clean W(110) vs. β-Si3N4(0001) bearing 6.0 OH/nm² and 6.0 NH/nm², initial uptake of tetrakis(dimethylamido)hafnium after the inhibitor butanal (100 Pa; a full layer wherever it stays), precursor at 10 Pa by transition-state theory on optB88-vdW//r2SCAN+rVV10 (no better than guessing on published processes) (remark: r2SCAN+rVV10 missed its lab check on sticking probabilities; first steps on ideal surfaces, not a film's selectivity; the slab has a lower form; this approach missed its lab check on selectivity; uptake on W(110) may be too high) → base-10 logarithm of the W(110)-to-hydroxylated-Si3N4 uptake rate ratio at 150 °C -16.1, base-10 logarithm of the W(110)-to-hydroxylated-Si3N4 uptake rate ratio at 250 °C -15.1, base-10 logarithm of the W(110)-to-hydroxylated-Si3N4 uptake rate ratio at 350 °C -14.3